We ran rev-vdW-DF2 on cyclo[CCHCHCHCH]_ads → cyclo[CCCHCHCH]_ads + H_ads at the rhodium (211) surface (remark: not checked against measurements) and found that its ΔEr (each adsorbed species calculated separately) is 0.24 eV.
When the reaction Mo(C6H6)* → Mo* + C6H6* on Mo(110) precovered with 4.5 CN per nm² (supercell area of 1.12 nm²) is calculated with r2SCAN+rVV10//rev-vdW-DF2 (remark: this method puts whole depositions too far uphill; the layer rearranges into a higher form than its reference, and a lower one may exist), the ΔEr (each adsorbed species calculated separately) is 0.38 eV.